Q: What does LAK on r²SCAN geometries give for a Ga atom (bonded to 5 O; 2.20 Å from the defect) at an O vacancy (charge +2; the missing O was bonded to 1 In, 1 Ga and 2 Zn; nearest metals Zn at 2.1 Å, Zn at 2.2 Å, Ga at 2.2 Å, In at 2.3 Å and Ga at 2.9 Å) in a-InGaZnO<sub>4</sub> cooled at a rate of 3 × 10¹² K/s (remark: such values missed their lab check; a learned potential made the glass)?
A: The ⁷¹Ga quadrupolar coupling constant C_Q is 11.1 MHz.